Computed values

formula  symmetry  system  functional  remark  electron affinity [eV]
Sb2Te3  R-3m  sheet, 1 layer  LDA  -  4.44
Mg3Br5Cl  -  sheet  PBEsol  -  2.45
BC8 germanium  -  (110) surface, 7.3 Å layer with hydrogen surface passivation  LDA  -  4.00
gallium telluride  R3m  free-standing 2D crystal, 3 layers thick  HSE06@PBE  doubtful  3.90
K2Au2GeSe4  Fddd  (010) surface, 10.5 Å thick  LDA  -  3.87
ordered Ga0.5Al0.5As  Cm  (010) surface, 6.0 Å thick  PBEsol  -  5.01
zinc iodide  P42/nmc  free-standing 2D crystal, 3 layers thick  SCAN  -  3.30
GeSiO4  Cmmm  (010) surface, 12.3 Å film  PBE  -  5.83
Cu2InAlO4  P-3m1  (11-20) surface, 7.8 Å thick  PBE  -  4.28
ordered HgS0.2Te0.8  Imm2  (100) surface, 6.8 Å thick  PBE+D3  -  3.81
zinc silicon nitride  R3m  (11-20) surface, 4.6 Å thick  HSE06@PBE  -  4.26
CdI2-type MgI2  P-3m1  sheet, 3 layers  PBE+D3(BJ)  -  2.73
InGaSb2  Pmn21  (100) surface, 8.9 Å film  PBEsol  -  3.84
Al3NPAs  P3m1  (11-20) surface, 5.5 Å thick  HSEsol  -  4.38
gadolinium oxyselenide  P-3m1  (10-11) surface, 12.0 Å thick  PBEsol  -  1.86
CdHgSeTe  R3m  (11-20) surface, 8.9 Å film  RPBE  -  4.04